With rev-vdW-DF2, we obtain for the reaction Ru(cymene)(tmm)* + O* → Ru(tmm)* + cyclo[C(CH(CH3)2)CH(O)CHC(CH3)CHCH]* on Ru(0001) (cymene: p-cymene, tmm: trimethylenemethane) (remark: this method missed its lab check; the path may rise further; only an estimate, as no saddle converged) a barrier height from the separately adsorbed reactants of 2.53 eV.